DFT results

We ran HSE06 on r²SCAN geometries on an O atom (bonded to 1 In, 1 Ga and 2 Zn; 2.95 Å from the defect) at an O vacancy (charge 0; the missing O was bonded to 2 Ga and 1 Zn; nearest metals Zn at 1.4 Å, Ga at 1.7 Å, Ga at 2.8 Å, Ga at 3.6 Å and In at 3.7 Å) in low-density a-InGaZnO$_4$ (ρ = 5.24 g/cm³) (remark: such values missed their lab check; a learned potential made the glass) and found that its C_Q(¹⁷O) is 2.88 MHz.